Computed values

PET-MAD-S 1.6 (machine-learned potential) gives Nb2TaC3 (#187) (+1.2% biaxial strain in the (0001) plane) an energy relative to the unstrained cell of 6.834 meV/atom and a mean in-plane stress, positive in tension of 6.685 GPa.
LDA gives AlGaInN3 (#156) (remark: doubtful: it includes the strain energy of another functional's geometry) a formation energy of -0.78 eV per atom.
PBE0@PBE gives Cs2GeF6 (#225) a calculated smallest direct gap of 9.443 eV.
LAK predicts that BiFeI (#31) has a net magnetic moment of 0.66 μB per atom.
GGA-PBEsol predicts that OsNbLi2O6 (#146) (-2.4% biaxial strain in the (0001) plane) has a density of states within about 0.2 eV of the Fermi level of 0.604 states/eV per atom.
GGA-PBE predicts that Al2GaPAs2 (#156) has a calculated smallest direct gap of 1.257 eV.
GGA-PBE gives NiCuF4 (#65) a formation energy of -1.56 eV per atom.
LDA predicts that LiFeP (P4/nmm) (+3% uniaxial strain along [001]) has a density of states within about 0.2 eV of the Fermi level of 0.515 states/eV per atom, an energy relative to the unstrained cell of 3.578 meV/atom and a uniaxial stress, positive in tension of 3.117 GPa.
GGA-PBE gives WN2 (#187) (-1% uniaxial strain along [1-100]) a calculated smallest direct gap of 1.345 eV.
HSE06@PBE predicts that SnGeO4 (#65) (+0.75% uniaxial strain along [010]) has a calculated band gap of 2.31 eV.
r²SCAN gives hexagonal close-packed Pd (remark: doubtful) a mean Fermi velocity of 2.391 10⁵ m/s.
PBE+D3(BJ) gives WMoS4 (P-6m2) (+1% uniaxial strain along [11-20]) a lattice constant a of 3.154 Å, a lattice constant c of 12.09 Å, a density of 6.471 g/cm³, a mean distance to the nearest neighbour of 2.400 Å, a shortest distance from W to its first shell of neighbours of 2.404 Å and a longest distance from W to its first shell of neighbours of 2.412 Å.